First-principles data

Ti5Rh3 [P4/mmm, tetragonal] was studied in PBEsol, where its calculated band gap equals 0.0 eV.

Within PBEsol+D3(BJ), C4H5BrClN3 [P-1, triclinic] (at 1 gigapascals) is found to have a calculated band gap of 2.2 eV.

An ultrathin sheet of Ta2MoS6 was studied in HSE06, where its calculated band gap equals 0.0 eV.

Within PBEsol, Ca2LaBiO6 [C2/m, monoclinic] is found to have a calculated band gap of 1.5 eV.

Within PBE0, HfTa2WO10 [P4] (at 10 GPa) is found to have a calculated band gap of 4.0 eV.

Within r2SCAN, Sc4C3 [I-43d] (+1.5% biaxial strain in the (001) plane, other dimensions held) is found to have a calculated band gap of 0.7 eV.

Within HSE06, ordered SnS0.2Te0.8 [Imm2, orthorhombic] is found to have a calculated band gap of 0.0 eV.

Within r2SCAN-L, GeSe2 [P4_12_12, tetragonal] is found to have a calculated band gap of 1.2 eV. As measured, GeSe2 (amorphous) has an optical gap of 2.2 eV (optical absorption).

Within HSE06, PrTeCl [P4/nmm, tetragonal] is found to have a calculated band gap of 0.9 eV.

Within r2SCAN, Ca2TiO4 [P4122] (+1.5% uniaxial strain along [001]) is found to have a calculated band gap of 3.7 eV.

Within HSE06, Mo5Ge3 [I4/mcm, tetragonal] (+1.5% axial strain along [001] at fixed cross-section) is found to have a calculated band gap of 0.0 eV. Experiment gives unstrained Mo5Ge3 (I4/mcm) a band gap of 0 eV (metallic, no gap).

Within optB86b-vdW, Ti3C [Cmcm, orthorhombic] is found to have a calculated band gap of 0.0 eV.

Within PBEsol, CoRhH6 [R-3, rhombohedral] is found to have a calculated band gap of 0.0 eV.

Within SOGGA, ordered Cd0.125Zn0.875O [P3m1, trigonal] is found to have a calculated band gap of 0.2 eV.

Within rVV10, LaW2Si2C [P4/mmm, tetragonal] is found to have a calculated band gap of 0.0 eV.

Within DD-RSH-CAM, Cs2ZrBr5Cl [I4mm, tetragonal] is found to have a calculated band gap of 5.6 eV.

Within PBEsol+DMFT, CrAuTe4 [P2/m, monoclinic] is found to have a calculated band gap of 0.0 eV.

CsMgF3 [Pm-3m] (started as P4/mbm) was studied in DSH, where its calculated band gap equals 12.1 eV.

Within PBEsol, Ta2W2Co [I4/mmm, tetragonal] (at the lattice parameters of Ta2W2Ru) is found to have a calculated band gap of 0.0 eV.

Within AK13, KBiSTe [R3m, rhombohedral] (R3m ordering, 50% unlike pairs) is found to have a calculated band gap of 2.1 eV.

Within GW (G0W0 from r2SCAN), RbNCO [R3m, rhombohedral] (at the lattice parameters of KNCO) is found to have a calculated band gap of 7.6 eV.

LiS [P63/mmc] (+4.5% biaxial strain in the (0001) plane, other dimensions held) was studied in HSE06, where its calculated band gap equals 2.5 eV.

Within PBEsol, YAgSn2S4 [P2/m] is found to have a calculated band gap of 0.4 eV.

Mg2Hg3Zn2Te7 [R3m] was studied in revPBE0, where its calculated band gap equals 1.7 eV.